Calculated properties

We ran r²SCAN+rVV10 on the reaction Cl* + H* → HCl(g) (recombinative desorption; both atoms leave one Ge atom) with both atoms from the first of two neighbouring top atoms that aren't dimerised (GeH-Cl and GeH-H) on otherwise H-covered Si(001)-2×1, with its top three layers of Ge (2.36 nm² simulation cell) and found that its ZPE correction to the barrier is -0.10 eV and its zero-point correction to ΔE<sub>rxn</sub>, to the separated products is -0.06 eV.
When the reaction SiH4(g) + Cl* → H* + SiH3Cl(g) (exchange with a surface group; the two bonds swap partners) at a surface Si atom on Cl-covered Si(001)-2×1 (2.36 nm² cell) is calculated with r²SCAN+rVV10, the zero-point correction to E<sub>a</sub> from the adsorbed state is 0.01 eV, the ZPE(TS) − ZPE(separated reactants) is 0.04 eV, the ZPE shift of the initial-state adsorption energy (before reaction) is 0.03 eV and the change in the reaction energy on including ZPE, for separated reactants going to separated products is 0.03 eV.
We ran r²SCAN+rVV10 on the reaction O-Si(OEt)3* + H2O → O-Si(OH)(OEt)2* + EtOH (co-reactant's ligand exchange; following O-H* + Si(OEt)4 → O-Si(OEt)3* + EtOH; the grafted Si is bonded to one O of the surface) on α-cristobalite SiO<sub>2</sub>(101) surface with a single-silanol density of 4.9 nm⁻² (1.63 nm² simulation cell) (remark: the saddle covers only part of the step) and found that its zero-point correction to E<sub>a</sub> from the adsorbed state is -0.09 eV and its ZPE(TS) − ZPE(separated reactants) is 0.02 eV.